Q: What does DFT-PBEsol give for Au2SiSe3 in Cmc2_1 (lattice parameters set to Ag2SiSe3 values)?
A: The hole eff. mass (directional harmonic avg.) is 0.676 m_0.